DFT results

## PSe$_{2}$ [No. 4]
derived from AMSET without the carriers' screening of phonons (r²SCAN's bands fitted to HSE06's, with spin-orbit coupling), and from the phonons' Boltzmann equation (r²SCAN+rVV10) results
maximum n-type thermoelectric figure of merit at 600 K (κ$_{L}$ scaled from 300 K): 1.187

## Bi$_{2}$Ca$_{3}$Te$_{6}$ [No. 166]
derived from AMSET without the carriers' screening of phonons (r²SCAN's bands fitted to HSE06's, with spin-orbit coupling), and from the phonons' Boltzmann equation (r²SCAN+rVV10) results
maximum n-type thermoelectric figure of merit at 600 K (κ$_{L}$ scaled from 300 K): 0.123

## Mg2CdZn2S5 [I-4m2]
derived from AMSET without the carriers' screening of phonons (r²SCAN's bands fitted to HSE06's, with spin-orbit coupling), and from the phonons' Boltzmann equation (r²SCAN+rVV10) results
maximum n-type thermoelectric figure of merit at 600 K (κ$_{L}$ scaled from 300 K): 0.041

## ordered Mg$_{0.5}$Zn$_{0.5}$S [No. 115]
derived from AMSET without the carriers' screening of phonons (r²SCAN's bands fitted to HSE06's, with spin-orbit coupling), and from the phonons' Boltzmann equation (r²SCAN) results
maximum n-type thermoelectric figure of merit at 600 K (κ$_{L}$ scaled from 300 K): 0.0221

## ZnCd$_{2}$Se$_{2}$S [No. 36]
derived from AMSET without the carriers' screening of phonons (r²SCAN's bands fitted to HSE06's, with spin-orbit coupling), and from the phonons' Boltzmann equation (r²SCAN+rVV10) results
maximum n-type thermoelectric figure of merit at 600 K (κ$_{L}$ scaled from 300 K): 0.099

## half-Heusler SnPdTi
derived from AMSET without the carriers' screening of phonons (r²SCAN's bands fitted to HSE06's, with spin-orbit coupling), and from the phonons' Boltzmann equation (r²SCAN) results
maximum n-type thermoelectric figure of merit at 600 K (κ$_{L}$ scaled from 300 K): 0.436

## Sc2SeS2 [Immm]
derived from AMSET without the carriers' screening of phonons (r²SCAN's bands fitted to HSE06's, with spin-orbit coupling), and from the phonons' Boltzmann equation (r²SCAN) results
maximum n-type thermoelectric figure of merit at 600 K (κ$_{L}$ scaled from 300 K): 0.152

## ZnNa$_{2}$S$_{2}$ [No. 72]
derived from AMSET without the carriers' screening of phonons (r²SCAN's bands fitted to HSE06's, with spin-orbit coupling), and from the phonons' Boltzmann equation (r²SCAN) results
maximum n-type thermoelectric figure of merit at 600 K (κ$_{L}$ scaled from 300 K): 0.1263

## chalcopyrite AlCuSe$_{2}$
derived from AMSET without the carriers' screening of phonons (r²SCAN's bands fitted to HSE06's, with spin-orbit coupling), and from the phonons' Boltzmann equation (r²SCAN) results
maximum n-type thermoelectric figure of merit at 600 K (κ$_{L}$ scaled from 300 K): 0.139

## wurtzite-stannite MgCu$_{2}$SiS$_{4}$
derived from AMSET without the carriers' screening of phonons (r²SCAN's bands fitted to HSE06's, with spin-orbit coupling), and from the phonons' Boltzmann equation (r²SCAN) results
maximum n-type thermoelectric figure of merit at 600 K (κ$_{L}$ scaled from 300 K): 0.133

## Pt$_{3}$Ce$_{3}$Sb$_{4}$ [No. 220]
derived from AMSET without the carriers' screening of phonons (r²SCAN's bands fitted to HSE06's, with spin-orbit coupling), and from the phonons' Boltzmann equation (r²SCAN+rVV10) results
maximum n-type thermoelectric figure of merit at 600 K (κ$_{L}$ scaled from 300 K): 0.323

## Na2AuSb [Cmcm]
derived from AMSET without the carriers' screening of phonons (r²SCAN's bands fitted to HSE06's, with spin-orbit coupling), and from the phonons' Boltzmann equation (r²SCAN) results
maximum n-type thermoelectric figure of merit at 600 K (κ$_{L}$ scaled from 300 K): 1.20

## ordered RuSe$_{0.5}$S$_{1.5}$ [No. 148], temperature: 600, bands: hse06, carriers: electrons, doping: 19
derived from AMSET without the carriers' screening of phonons (r²SCAN's bands fitted to HSE06's, with spin-orbit coupling), and from the phonons' Boltzmann equation (r²SCAN+rVV10) results
maximum n-type thermoelectric figure of merit at 600 K (κ$_{L}$ scaled from 300 K): 0.12

## zinc-blende BeTe, temperature: 300
derived from AMSET without the carriers' screening of phonons (r²SCAN's bands fitted to HSE06's, with spin-orbit coupling), and from the phonons' Boltzmann equation (r²SCAN+rVV10) results
maximum n-type thermoelectric figure of merit at 600 K (κ$_{L}$ scaled from 300 K): 0.0468

## ordered Hg$_{0.5}$Cd$_{0.5}$Te [No. 115]
derived from AMSET without the carriers' screening of phonons (r²SCAN's bands fitted to HSE06's, with spin-orbit coupling), and from the phonons' Boltzmann equation (r²SCAN+rVV10) results
maximum n-type thermoelectric figure of merit at 600 K (κ$_{L}$ scaled from 300 K): 0.44

## InNa$_{5}$S$_{4}$ [No. 11]
derived from AMSET without the carriers' screening of phonons (r²SCAN's bands fitted to HSE06's, with spin-orbit coupling), and from the phonons' Boltzmann equation (r²SCAN+rVV10) results
maximum n-type thermoelectric figure of merit at 600 K (κ$_{L}$ scaled from 300 K): 0.135